Simulation summary

Calculations on a (100)-oriented surface of ordered PbSe0.4Te0.6 (Immm, no. 71) (slab thickness = 8.9 Å) with LDA (remark: doubtful: the cells may differ in a second way, such as a distortion that only some of them made, so their differences needn't come from the stated change) yield an electron affinity (EA) of 4.07 eV.
Calculations on a (11-20) surface slab of KNaGe2As2 (≈8 Å thick, Na → In substitution at the outermost Na sites) with HSE12s yield an electron affinity (EA) of 2.61 eV.
Calculations on a sheet of GeSbSe (C2/m) (2 layers) with r2SCAN+D3(BJ) yield an electron affinity (EA) of 4.32 eV.
With GGA-PBEsol, we obtain for a (100)-oriented surface of Cd5S3SeTe (Imm2, no. 44) (slab thickness = 8.5 Å) an electron affinity (EA) of 4.28 eV.
Calculations on the (100) surface of rutile GeO2 (P42/mnm) (6.6 Å film) with LDA yield an electron affinity (EA) of 6.37 eV.
With GGA-PBEsol, we obtain for a (010)-oriented surface of PbCd2ZnSe4 (Cm, no. 8) (slab thickness = 8.5 Å) an electron affinity (EA) of 3.87 eV.
Calculations on the (001) surface of BaCdO2 (Pnma) (11.9 Å film) with optB88-vdW yield an electron affinity (EA) of 3.67 eV.
Calculations on the (11-20) surface of BaPbF6 (R-3) (11.1 Å film) with HSE yield an electron affinity (EA) of 5.31 eV.
Calculations on a sheet of VOBr2 (Immm) (2 layers) with HISS (remark: doubtful: this k-mesh is coarse for a metal) yield an electron affinity (EA) of 6.15 eV.
Calculations on an ultrathin sheet of In2Ga4Te5Se with LDA (remark: doubtful) yield an electron affinity (EA) of 3.72 eV.
With HSEsol, we obtain for an ultrathin sheet of MnTe2S6 (C2/m, no. 12) (2L) an electron affinity (EA) of 5.74 eV.
With rVV10, we obtain for an ultrathin sheet of SrThBr6 (Pmma, no. 51) (2L) an electron affinity (EA) of 4.40 eV.
Calculations on a (100)-oriented surface of beta-AgGaO2 (slab thickness = 8.2 Å) with LDA yield an electron affinity (EA) of 5.52 eV.
With r2SCAN+rVV10, we obtain for a (010)-oriented surface of ZrGeO4 (P21/c, no. 14) (slab thickness = 7.0 Å) an electron affinity (EA) of 4.42 eV.
Calculations on a (100) surface slab of TlHBr2 (~7 Å thick, indexed on the ordered crystal's axes, outermost Br replaced by Cl) with WC yield an electron affinity (EA) of 3.34 eV.
With r2SCAN+rVV10, we obtain for an ultrathin sheet of Mg2Ga2S2Se3 (P-3m1, no. 164) (1 layer thick) an electron affinity (EA) of 3.75 eV.